When orthorhombic ordered Hf$_{0.5}$Ti$_{0.25}$Zr$_{0.25}$O$_2$ [Amm2, no. 38] is calculated with AM05 (remark: doubtful: the cell and its end members may not have kept one structure), the energy of mixing from Hf3ZrO8 and Ti3ZrO8 in the Amm2 structure is 23.47 meV/atom.